We ran DFT-r2SCAN on CsMg(BF4)3 in R3c and found that its formation enthalpy is -3.28 eV atom⁻¹. We ran DFT-HSE06 on AlPO4 in Pnma and found that its theoretical band-gap energy is 7.64 eV. In experiments on AlPO4 (phase not stated), the optical gap is 8.1 eV. When hafnium titanium oxide (HfTi2O5) in Cmc2_1 is calculated with r2SCAN+U, the magnetization M is 0.00 μ_B/atom. When copper aluminum sulfide (Cu2AlS3) in Cc is calculated with DFT-r2SCAN, the density ρ is 3.83 g/cm^3, the energy relative to competing phases is 3 meV atom⁻¹, the energy of cohesion is 4.12 eV atom⁻¹ and the Fermi-level density of states is 0.56 per eV per atom. When zinc iron oxide (Zn5Fe2O8) in R3m is calculated with r2SCAN+U, the magnetization M is 0.00 μ_B/atom. We ran DFT-r2SCAN on Ba3SrO3 in C2/m and found that its density ρ is 4.69 g/cm^3, its energy relative to competing phases is 51 meV atom⁻¹, its energy of cohesion is 4.73 eV atom⁻¹ and its Fermi-level density of states is 0.13 per eV per atom. When monoclinic tricobalt tetraselenide is calculated with r2SCAN+rVV10, the site magnetic moment (max.) is 2.04 μ_B, the volume magnetization μ0M is 0.00 T, the absolute DOS spin polarization at EF is 0.00 % and the magnetic energy difference ΔE = E_other − EFM (lowest-energy other order) is -63.4 meV per magnetic atom. When V12Cu3Ga4AlN4 in P1 is calculated with DFT-r2SCAN, the theoretical band-gap energy is 0.00 eV. We ran DFT-r2SCAN on MgTa intermetallic in Cmme and found that its V/N is 19.5 Å^3/atom. When NiIn2GeO6 in P-3c1 is calculated with r2SCAN+U, the density ρ is 5.85 g/cm^3 and the energy relative to competing phases is 245 meV atom⁻¹. We ran TASK on Cs5Ca10Br2Cl2F21 in Cmcm and found that its TASK-calculated energy separation between the lowest direct gap and the fundamental gap is 0.00 eV. We ran DFT-r2SCAN on scandium molybdenum nitride (Sc2MoN4) in Imma and found that its density ρ is 4.65 g/cm^3, its energy relative to competing phases is 92 meV atom⁻¹ and its energy of cohesion is 6.04 eV atom⁻¹. We ran DFT-r2SCAN on lithium cobalt oxide (Li5CoO4) in P2/c and found that its G is 85 GPa and its Young's modulus is 204 GPa. When Te4SO4 in P-1 (spin polarisation off) is calculated with r2SCAN+rVV10, the V/N is 21.9 Å^3/atom. When Pd7In intermetallic in Fm-3m is calculated with DFT-r2SCAN, the theoretical band-gap energy is 0.00 eV. When LiSi3BO8 in P1 is calculated with G₀W₀@r2SCAN, before the exciton, the theoretical G₀W₀ quasiparticle gap (excitonic effects neglected) is 9.58 eV. When SrRu2Te5 in C2/c is calculated with DFT-r2SCAN, the magnetization M is 0.00 μ_B/atom. We ran r2SCAN+U on Y2Ni2O5 in I4/mmm and found that its magnetization M is 0.00 μ_B/atom. We ran DFT-r2SCAN on the (1 0 2) surface plane of manganese iron nitride (MnFeN2) in I-42d and found that its E_vac − EF is 4.45 eV. When Ni2TeS2 in Pmn21 is calculated with r2SCAN+rVV10, the formation enthalpy is -0.28 eV atom⁻¹. We ran DFT-r2SCAN on MgAl3GeN5 in P2_1 and found that its V/N is 10.9 Å^3/atom. We ran DFT-HSE06 on bismuth osmium tungsten oxide (BiOsWO7) in P2_1 and found that its theoretical band-gap energy is 1.67 eV. When ScNi2Pd4 in P21/m is calculated with DFT-r2SCAN, the density ρ is 9.84 g/cm^3, the energy relative to competing phases is 38 meV atom⁻¹, the energy of cohesion is 4.72 eV atom⁻¹ and the Fermi-level density of states is 0.66 per eV per atom. When hafnium aluminum silicide (HfAl3Si) in Pmma is calculated with DFT-r2SCAN, the magnetization M is 0.00 μ_B/atom. We ran r2SCAN+rVV10 on ordered CdTe0.25Se0.75 in Pmm2 and found that its formation enthalpy is -0.67 eV atom⁻¹. We ran DFT-r2SCAN on Mg7Zn2Fe21O39N in Cm and found that its G is 73 GPa and its Young's modulus is 192 GPa. We ran the learned potential PET-MAD, at its own relaxed structure and not DFT's on Cu2Al intermetallic in P6_222 and found that its MLIP-relaxed volume is 12.42 Å^3/atom, its formation energy from a machine learning potential at its own optimized geometries is -0.181 eV atom⁻¹ and its formation energy with respect to competing phases, with relaxations and energies from the same ML interatomic potential is 45 meV atom⁻¹. Measurements on Cu2Al (γ) find a formation enthalpy of -68.9 kJ/mol. When Swarts reagent in Ama2 is calculated with diffusion Monte Carlo on cohesion (with LDA's fixed nodes), the diffusion Monte Carlo cohesive energy is 3.74 eV atom⁻¹. Experimentally, it has a cohesive energy of 352 kcal/mol (298 K). When titanium gallium boride (Ti4GaB6) in Cmmm is calculated with DFT-r2SCAN, the density ρ is 5.07 g/cm^3, the energy relative to competing phases is 55 meV atom⁻¹, the energy of cohesion is 6.29 eV atom⁻¹ and the Fermi-level density of states is 0.26 per eV per atom. When manganese ruthenium hydride (Mn3RuH) in P4/mmm is calculated with DFT-r2SCAN, the theoretical band-gap energy is 0.00 eV. We ran DFT-r2SCAN on the (1 0 0) surface plane of Th5FePd14 intermetallic in C2/m and found that its E_vac − EF is 3.91 eV. When the (01-12) surface plane of niobium chromium carbide (NbCr2C2) in P-3m1 (spin polarisation off) is calculated with DFT-PBEsol, the E_vac − EF is 4.25 eV.